PET-OMat-S (machine-learned potential) predicts that MoIr7 (space group P-6m2, No. 187) (on the lattice of MoCo7) has a Voigt–Reuss–Hill shear modulus of 441.9 GPa, a modulus of elasticity (Hill average) of 1168 GPa, an elastic tensor component C11 of 1744 GPa, an elastic tensor component C12 of 811.9 GPa, an elastic tensor component C13 of 693.6 GPa and an elastic tensor component C33 of 1929 GPa.
PET-OMat-S (machine-learned potential) gives NaAlS2 (space group I-42d, No. 122) a Voigt–Reuss–Hill shear modulus of 12.70 GPa, a modulus of elasticity (Hill average) of 34.20 GPa, an elastic tensor component C11 of 75.62 GPa, an elastic tensor component C12 of 26.67 GPa, an elastic tensor component C13 of 33.23 GPa and an elastic tensor component C33 of 33.06 GPa.